Within PBEsol, BaGeTeO6 (P-6c2) is found to have a lowest optical phonon at the zone centre (negative if imaginary) of 55.02 cm⁻¹, a mean electronic relative permittivity of 3.551, a long-wavelength refractive index (mean over directions) of 1.884 and a birefringence (extraordinary less ordinary index) of -0.132.